Computed values

At the r2SCAN level, monoclinic YLuH₂O₂S₂ (Pm, #6) shows an effective mass of electrons of 1.33 m0.
At the r2SCAN level, the (100) surface plane of tetragonal CaPdBN (P4/nmm, #129) (9.3 Å film) shows a surface energy of 1.34 J m-2.
According to r2SCAN, the point defect Cd_{Hf} in CdI2-type hafnium ditelluride (1 in 9) has a density of states within about 0.4 eV of the Fermi energy of 0.276 states/eV per atom.
At the r2SCAN level, tetragonal Cs₃Au₂Br (P4/mmm, #123) shows a V/N of 39.8 Å³ per atom.
According to r²SCAN+D4, trigonal ordered In₀.₇₅Ga₀.₂₅P₀.₂₅As₀.₇₅ (P3m1, #156) has a V/N of 26.1 Å³ per atom.
According to PBEsol+D3(BJ), rhombohedral Bi₄SeS₂ (R-3m, #166) has a density of states within about 0.4 eV of the Fermi energy of 0.202 states/eV per atom.
According to r2SCAN, orthorhombic BaZn₂AlGa₄ (Immm, #71) has a V/N of 20.0 Å³ per atom.
At the LDA level, the point defect K_{Mo} (site 1 of 2) in hexagonal molybdenum mononitride (MoN) (P6₃/mmc, #194) (1 in 16) shows a density of states within about 0.4 eV of the Fermi energy of 0.396 states/eV per atom.
At the PET-MAD-S 1.6 (machine-learned potential) level, Ga2Al3As4Sb (Imm2) (remark: without LO-TO splitting) shows a highest optical phonon frequency at Γ of 380 cm⁻¹.
At the PBEsol level, Mn substituting for Cr in CrCo2Zn2 (I4/mmm) (1 in 5) shows a density of states within about 0.4 eV of the Fermi energy of 0.743 states/eV per atom.
At the r2SCAN level, the (100) surface of YTaN2O (Pnma) (5.7 Å film) shows an electron affinity of 2.43 eV.
According to HSE06, hexagonal SrMg₅ (P6/mmm, #191) has an E_form of -0.05 eV per atom.